We ran DFT-HSE06 on rhombohedral Ge2SeTe (R3m, no. 160) and found that its mean atomic volume is 25.3 Å^3/atom.
When Cu_Pt^{0} in tetragonal CuPdPtHf (I-4m2, no. 119) (32 atoms per supercell) is calculated with DFT-PBEsol, the D(E) averaged from about 0.4 eV below to about 0.4 eV above EF is 0.349 states/eV per atom.